Computed values

Calculations on hexagonal Al$_{3}$BC (P6$_{3}$cm, #185) with time-dependent r2SCAN yield a main peak of electron energy loss by TDDFT of 18.6 eV.
Calculations on monoclinic GaMoO$_{2}$ (P2/c, #13) with time-dependent r2SCAN yield a main peak of electron energy loss by TDDFT of 26.0 eV.
With time-dependent r2SCAN, we obtain for orthorhombic Re$_{7}$Ir (Pmma, #51) a main peak of electron energy loss by TDDFT of 29.0 eV.
Calculations on WRuB4 (P-6m2) with time-dependent r2SCAN yield a main peak of electron energy loss by TDDFT of 26.3 eV.
With time-dependent r2SCAN, we obtain for hexagonal Al$_{3}$SiS$_{6}$ (P$\bar{6}$, #174) a main peak of electron energy loss by TDDFT of 18.3 eV.
Calculations on hexagonal Re$_{6}$RuOs (P$\bar{6}$m2, #187) with time-dependent r2SCAN yield a main peak of electron energy loss by TDDFT of 29.4 eV.